First-principles data

FrIBr (space group I4/mmm) | r2SCAN meta-GGA | calculated density: 4.54 g/cm^3 | energy above the convex hull of competing phases: 8 meV per atom
LiNiFeF₅ (space group C2/c) | r²SCAN+U | calculated density: 3.47 g/cm^3
V₃B₄ (space group Immm) | DFT (PBE) | incompressibility: 279 GPa
layered perovskite KLaTiO₄ | r2SCAN meta-GGA | calculated density: 4.85 g/cm^3 | energy of cohesion: 6.24 eV per atom